DFT results

single Cu adatom on one pseudomorphic layer of Ru grown on Mo(110) by DFT (PBEsol) (remark: not checked against measurements; probably depends on the cell's size; the added element's arrangement is assumed) -> hopping diffusion barrier in the second easiest direction 0.592 eV
isolated Co(ads) on biaxially strained Cu(110) (ε = −3%, compressive) by RPBE (remark: not checked against measurements) -> hopping diffusion barrier in the second easiest direction 1.210 eV, barrier for exchange with a surface atom 0.188 eV